InGaZnO4 (amorphous, low density, 4.75 g/cm³), O atom (bonded to 2 In and 1 Ga; 3.90 Å from the defect) at an O vacancy holding two H (charge +2; as one H on metal and a hydroxyl; the missing O was bonded to 1 In, 1 Ga and 1 Zn; nearest metals Ga at 1.8 Å, In at 2.1 Å, Zn at 2.6 Å, Ga at 3.1 Å and Zn at 3.8 Å) by r2SCAN (remark: such values missed their lab check; a learned potential made the glass) → ¹⁷O quadrupole coupling constant (C_Q) 5.87 MHz, asymmetry parameter of the nuclear quadrupole interaction 0.12
amorphous multicomponent oxide with In, Ga and Zn cations in a mole ratio of 2:2:1, O atom (bonded to 1 In, 1 Ga and 1 Zn; to 1 In, 1 Ga and 2 Zn without the defect; 3.66 Å from the defect) at interstitial H (charge -1; as a hydroxyl; nearest metals Zn at 2.3 Å, Zn at 2.4 Å, Ga at 2.7 Å, Zn at 2.7 Å and Ga at 2.7 Å) by LAK on r2SCAN geometries (remark: such values missed their lab check; a learned potential made the glass; the structure isn't a minimum in HSE06; metals trap two of the electrons, and in HSE06 such forms are almost never as stable as charge +1) → ¹⁷O quadrupole coupling constant (C_Q) 5.56 MHz